| Compound | Space group | Theory | Remark | Result | observed |
|---|---|---|---|---|---|
| TlAlTe₂ | I4̄2d | r2SCAN+rVV10 | - | calculated E_gap 1.94 eV | - |
| Lu2AgF7 | Cmc21 | r2SCAN | - | crystallographic density Dx 6.77 g/cc; signed distance to the hull of all other phases (positive above) 50 meV per atom; cohesive energy (E_coh) 5.47 eV atom⁻¹ | - |
| LiFeO₂ | Pnnm | r2SCAN | - | crystallographic density Dx 4.58 g/cc; cohesive energy (E_coh) 4.82 eV atom⁻¹ | LiFeO2 (cubic, Fm-3m): density 4.368 g/cm³ (single crystal) |
| rock-salt ScSb | Fm3̄m | r2SCAN | - | crystallographic density Dx 5.44 g/cc; signed distance to the hull of all other phases (positive above) -228 meV per atom; cohesive energy (E_coh) 4.41 eV atom⁻¹; density of states at the Fermi level 0.144 per eV per atom | cohesive energy 4.01 eV per atom (heats of formation) |
| Co2ZnGa4Ge | C2/m | r2SCAN | - | Co d-band centre (occupied states only) -2.36 eV | - |
| NaLa₂Ir | Fm3̄m | r2SCAN | - | magnetization M 0.00 Bohr magnetons per atom | - |
| Fe₂O₃ | Imm2 | PBE | - | E_f -1.27 eV atom⁻¹ | Fe2O3 (hematite, R-3c): formation enthalpy -196.5 kcal/mol, or -1.704 eV/atom (298 K) |
| NaPuF₄ | P6̄ | r2SCAN | the magnetic order is undecided | maximum atomic magnetic moment μ_max 4.48 μ_B; saturation magnetisation μ_0M_s 0.24 T; E(lowest non-FM order) − E(FM) -1 meV per magnetic atom | - |